Calculated properties

Within DFT (PBEsol), zirconium disulfate (Zr(SO₄)₂) [P3̄m1, trigonal] is found to have a density of 3.09 g/cm3. As measured, Zr(SO4)2 (α, Pnma) has a density of 3.68 g/cm³ (single crystal, X-ray density, X-ray diffraction). BaPd₂AsP [I4/mmm, tetragonal] was studied in DFT (r2SCAN), where its density equals 7.37 g/cm3, its energy above the convex hull of competing phases equals 15 meV per atom, its energy of cohesion equals 4.16 eV per atom and its total DOS at the Fermi energy equals 0.32 per eV per atom. Within DFT (r2SCAN), diiron nitride (Fe₂N) [P3̄m1, trigonal] is found to have a density of 6.80 g/cm3, an energy above the convex hull of competing phases of 87 meV per atom, an energy of cohesion of 4.72 eV per atom and a total DOS at the Fermi energy of 0.32 per eV per atom. Experimentally, Fe2N (phase not stated) has a density of 7.08 g/cm³ (X-ray density). Within r2SCAN+rVV10, CsSnSb [Pnma, orthorhombic] is found to have a density of 4.54 g/cm3 and an energy of cohesion of 2.74 eV per atom. Within DFT (r2SCAN), D022 vanadium trialuminide [I4/mmm, tetragonal] is found to have a density of 3.79 g/cm3, an energy above the convex hull of competing phases of -109 meV per atom, an energy of cohesion of 4.20 eV per atom and a total DOS at the Fermi energy of 0.17 per eV per atom. RbLi2AsS4 [I-42m] was studied in DFT (r2SCAN), where its density equals 2.66 g/cm3, its energy above the convex hull of competing phases equals 3 meV per atom and its energy of cohesion equals 3.31 eV per atom. LiTbW₂O₈ [P2, monoclinic] was studied in DFT (r2SCAN), where its density equals 7.38 g/cm3 and its energy above the convex hull of competing phases equals 18 meV per atom. PdSn₂S₂ [R3̄, rhombohedral] was studied in r2SCAN+rVV10, where its density equals 5.68 g/cm3, its energy of cohesion equals 3.93 eV per atom and its total DOS at the Fermi energy equals 0.139 per eV per atom.